Calculated properties

r2SCAN run on TiMoVO6 (space group P-31c), on the lattice of TiMoTaO6 finished: mean NN distance = 2.024 angstrom, V-site bond length averaged over the 6 nearest neighbours = 2.033 angstrom
HSE06 run on tetragonal Ba4AsTe2Br (space group I4/mmm), on the lattice of Ba4SbTe2Br finished: mean NN distance = 3.382 angstrom, As-site bond length averaged over the 6 nearest neighbours = 3.391 angstrom
PBEsol run on orthorhombic magnesium metasilicate (space group Pbca), +1.5% shear strain between [010] and [001] finished: mean NN distance = 1.699 angstrom, shortest Si–neighbor distance in the first coordination shell = 1.596 angstrom, distance from silicon to the furthest atom in its first coordination sphere = 1.690 angstrom
HSE06 run on monoclinic lanthanum tantalum niobium oxide (La2TaNbO8) (space group C2), +1.6% biaxial strain in the (100) plane, other dimensions held finished: mean NN distance = 1.974 angstrom, shortest O–neighbor distance in the first coordination shell = 1.839 angstrom, distance from oxygen to the furthest atom in its first coordination sphere = 1.928 angstrom
r2SCAN+D3(BJ) run on trigonal niobium titanium molybdenum sulfide (NbTiMoS6) (space group P3m1), +2% biaxial strain in the (0001) plane, other dimensions held finished: mean NN distance = 2.452 angstrom, shortest Ti–neighbor distance in the first coordination shell = 2.438 angstrom, distance from titanium to the furthest atom in its first coordination sphere = 2.439 angstrom
r2SCAN run on rhombohedral Mg-Pd-Cd compound Mg4Pd3Cd (space group R-3m), on the lattice of Mg4Pd3Zn finished: mean NN distance = 2.691 angstrom, Cd-site bond length averaged over the 14 nearest neighbours = 2.957 angstrom
r2SCAN run on bismuthyl bromide, two-dimensional structure finished: mean NN distance = 2.617 angstrom, thickness between the outermost atoms = 5.707 angstrom, lattice constant a = 3.918 angstrom, Br-site bond length averaged over the 8 nearest neighbours = 3.329 angstrom
r2SCAN+rVV10 run on trigonal rubidium indium bismuth hydride (RbInBiH) (space group P3m1), on the lattice of CsInBiH finished: mean NN distance = 2.386 angstrom, Rb-site bond length averaged over the 3 nearest neighbours = 2.907 angstrom